DFT results

With rev-vdW-DF2, we obtain for a parallel bilayer of H-WTe2 on GaS in AbbA AbA stacking (stacking sequence read from the bottom up, capital letters denote anions, lattice-matched by strain) (remark: not checked against measurements; sensitive to the choice of valence shells) an energy relative to AbbA BcB stacking of 61.42 meV per unit cell and a vdW gap d_vdW (atomic plane to atomic plane) of 3.949 Å.